Calculated properties

## ZrCrCN [R3m, no. 160], V_Zr^× defect, cell size N_atoms = 28
DFT (r2SCAN) results
remark: not the ground state
electronic density of states near the Fermi level (within about 0.4 eV): 0.322 states/eV per atom
spin polarization around the Fermi energy: 70.60 %
total magnetic moment per cell: 16.47 Bohr magnetons
highest spin magnetic moment among all atomic sites: 2.518 Bohr magnetons

## Al3Pd12Nb [P4/mmm, no. 123]
MS1 results
electronic density of states near the Fermi level (within about 0.4 eV): 0.537 states/eV per atom

## Pd3HfTe7Se [P3m1, no. 156]
optB88-vdW results
electronic density of states near the Fermi level (within about 0.4 eV): 0.446 states/eV per atom

## zirconium monosulfide (ZrS) [P4/nmm, no. 129], W_Zr defect, dopant: W, 12.5%
hybrid DFT (HSE06) results
remark: doubtful: the average over energy may be far from the value at the Fermi level itself, and can even change the other way
electronic density of states near the Fermi level (within about 0.4 eV): 0.300 states/eV per atom

## Ni2ZrSc [Fm-3m, no. 225], Zr_Ni^× defect, cell size N_atoms = 32
DFT (r2SCAN) results
electronic density of states near the Fermi level (within about 0.4 eV): 0.923 states/eV per atom

## Hf3ScN4 [Pm-3m, no. 221], V_N^× defect (next to 6 Hf), cell size N_atoms = 32
DFT (r2SCAN) results
electronic density of states near the Fermi level (within about 0.4 eV): 0.277 states/eV per atom

## VZrB4 [P6/mmm, no. 191]
WC results
electronic density of states near the Fermi level (within about 0.4 eV): 0.343 states/eV per atom

## Mn4NbTi3 [Pmmm, no. 47], Cd_Mn defect (next to 4 Nb and 4 Ti), dopant: Cd, 25%
HISS+SOC results
electronic density of states near the Fermi level (within about 0.4 eV): 0.472 states/eV per atom

## MnYGe [Pnma, no. 62], V_Y^× defect, cell size N_atoms = 24
DFT (r2SCAN) results
electronic density of states near the Fermi level (within about 0.4 eV): 0.539 states/eV per atom
spin polarization around the Fermi energy: 4.72 %
total magnetic moment per cell: 1.141 Bohr magnetons
highest spin magnetic moment among all atomic sites: 4.059 Bohr magnetons

## Zn6ScY [P4/mmm, no. 123], Hg_Zn defect (next to 8 Zn), 1/24 substitution
hybrid DFT (HSE06) results
electronic density of states near the Fermi level (within about 0.4 eV): 0.261 states/eV per atom

## ordered HfSe1.5Te0.5 [P3m1, no. 156], V_Se^× defect (site 4 of 6), cell size N_atoms = 36
rMS-RPBEl results
electronic density of states near the Fermi level (within about 0.4 eV): 0.320 states/eV per atom

## AlZn4Cu3Y2 [P-4m2, no. 115], Ga_Al defect, 1/4 substitution
r2SCAN+SOC results
electronic density of states near the Fermi level (within about 0.4 eV): 0.506 states/eV per atom

## ordered IrGa0.2Al0.8 [P4/mmm, no. 123]
hybrid DFT (HSE06) results
electronic density of states near the Fermi level (within about 0.4 eV): 0.240 states/eV per atom

## Co4HgCu3S8 [R-3m, no. 166]
BEEF-vdW results
electronic density of states near the Fermi level (within about 0.4 eV): 0.345 states/eV per atom

## PdCo4Zr [F-43m, no. 216]
HISS results
electronic density of states near the Fermi level (within about 0.4 eV): 0.320 states/eV per atom
spin polarization around the Fermi energy: -6.31 %
highest spin magnetic moment among all atomic sites: 1.918 Bohr magnetons

## Ir4NbY2Si3 [P-4m2, no. 115]
optB88-vdW results
electronic density of states near the Fermi level (within about 0.4 eV): 0.563 states/eV per atom

## MgLa2Zn4Si3 [C222], Li substituting for Zn (site 1 of 3), 1 in 12
DFT (r2SCAN) results
electronic density of states near the Fermi level (within about 0.4 eV): 0.256 states/eV per atom

## Ag4Zn8Ga [Pmm2], Cd substituting for Ag (site 3 of 4), 25% Cd
SG4 results
electronic density of states near the Fermi level (within about 0.4 eV): 0.269 states/eV per atom

## Ag13In3 [Amm2], neutral Ag vacancy (site 5 of 7), 32-atom cell
OFR2 results
electronic density of states near the Fermi level (within about 0.4 eV): 0.275 states/eV per atom

## Au4Ca3 [R-3, no. 148], Zn_Au defect (site 1 of 3), 1/16 substitution
GAM results
electronic density of states near the Fermi level (within about 0.4 eV): 0.442 states/eV per atom

## IrMg2Ca [Cmcm, no. 63], In_Mg defect, 1/16 substitution
rMS-RPBEl results
electronic density of states near the Fermi level (within about 0.4 eV): 0.444 states/eV per atom

## Ga2InSb3 [C2, no. 5], Hg_In defect, 1/6 substitution
DFT (r2SCAN) results
electronic density of states near the Fermi level (within about 0.4 eV): 0.354 states/eV per atom

## Co3Ir3WNb [Amm2, no. 38], Zn_Co defect (site 2 of 2), 1/12 substitution
HSE12s results
electronic density of states near the Fermi level (within about 0.4 eV): 0.374 states/eV per atom
spin polarization around the Fermi energy: 8.74 %
total magnetic moment per cell: 20.57 Bohr magnetons
highest spin magnetic moment among all atomic sites: 2.347 Bohr magnetons

## Zr2Ti2VN5 [R-3m], Hf substituting for Zr, 1 in 8
DFT-PBEsol results
remark: doubtful: the cells may differ in a second way, such as a distortion that only some of them made, so their differences needn't come from the stated change
electronic density of states near the Fermi level (within about 0.4 eV): 0.447 states/eV per atom